Compound  Space group  System  Theory  N(E) within ~0.4 eV of EF [states/eV per atom]
Hf3Si  Pm-3n  Ge substituting for Si, 25% Ge  WC  1.060